GeBi2Te4 (R-3m), Mg incorporated on the Bi sublattice, 1 out of 8; r²SCAN+rVV10; energy of substitution: -0.88 eV
kotulskite (palladium monotelluride), Li incorporated on the Pd sublattice, 1 out of 16; r2SCAN; energy of substitution: -0.95 eV
NiInO3 (R3c), Co incorporated on the Ni sublattice, 1 out of 8; vdW-DF2 (remark: doubtful: it includes the strain energy of another functional's geometry); energy of substitution: -0.47 eV
Zn2Ni3Y (Cmmm), Hf incorporated on the Y sublattice, 1 out of 6; PET-OMAD-S (machine-learned potential); energy of substitution: 0.58 eV
Ga6N3As2Sb (Cm), Ge incorporated on the Ga sublattice (site 4 of 6), 1 out of 18; MACE-MPA-0 (machine-learned potential); energy of substitution: 0.80 eV
Co3Al (Fm-3m), Ir substituting for Co (next to 4 Al and 4 Co), 1 in 24; HSE06 (remark: doubtful: it includes the strain energy of another functional's geometry); energy of substitution: -0.77 eV
VGa4O8 (C2/m), Si incorporated on the Ga sublattice (4-fold site), 1 out of 8; PBEsol; energy of substitution: -1.92 eV
PdTe2O5 (C2/c), Se incorporated on the Te sublattice, 1 out of 8; rev-vdW-DF2 (remark: doubtful: it includes the strain energy of another functional's geometry); energy of substitution: 0.81 eV